Calculated properties

- In<sub>4</sub>N<sub>2</sub>PSb in P-4m2: optB88-vdW V/N 22.7 Å3/atom
- PtRu<sub>4</sub>Ti<sub>3</sub> in Pmmm: vdW-DF3-opt1 theoretical energy gap 0.00 eV
- LaZn3Si in P4mm: revTPSS (remark: doubtful: it includes the strain energy of another functional's geometry) formation enthalpy -0.42 eV atom⁻¹
- Cd<sub>2</sub>Mg<sub>3</sub>Rh in P4/mmm: optPBE-vdW density of states within about 0.2 eV of the Fermi energy 0.343 states/eV per atom
- AsPdSb in Pmn2<sub>1</sub>, +1.6% equibiaxial strain in (001): r2SCAN meta-GGA maximum distance from Pd to its first-shell neighbors 2.693 Å, strain perpendicular to the (001) plane -0.941 %
- BiO<sub>12</sub>Y<sub>6</sub> in R-3, -1.5% equibiaxial strain in (11-20): GGA-PBEsol lowest zone-center optical phonon frequency (negative if imaginary) 122.5 1/cm
- GaNSr in P4/nmm: HSE12s (remark: without LO-TO splitting) ω<sub>max</sub>(Γ) 738 1/cm
- SiSn<sub>7</sub> in R3m, +0.75% equibiaxial strain in (11-20): HSE06 hybrid DFT theoretical energy gap 0.00 eV
- C<sub>3</sub>Hf<sub>2</sub>Zr in I4/mmm: BEEF-vdW V/N 12.7 Å3/atom
- Cd<sub>2</sub>STe in P3m1: PBEsol+D3(BJ) V/N 28.4 Å3/atom
- Ti3SeO5 in P31m: SevenNet-0+D3(BJ) (machine-learned potential) (remark: doubtful: the cell is unstable against strain in DFT) c<sub>44</sub> 1.20 GPa, VRH Poisson's ratio 0.285
- SrMgO2 in I41/amd: SevenNet-l3i5 (machine-learned potential) formation enthalpy -2.51 eV atom⁻¹
- Al<sub>5</sub>AsNP<sub>3</sub> in R3m: GGA-PBEsol (remark: without LO-TO splitting) ω<sub>max</sub>(Γ) 680 1/cm
- Ag<sub>2</sub>AlTi in Cmcm: LAK (remark: doubtful: it includes the strain energy of another functional's geometry) formation enthalpy 0.11 eV atom⁻¹
- AlGa<sub>5</sub>P<sub>6</sub> in P3m1: r2SCAN meta-GGA V/N 20.3 Å3/atom
- K2SrTa2O7 in I4/mmm, at 12 GPa: r2SCAN meta-GGA relative change in volume ΔV/V<sub>0</sub> -8.286 %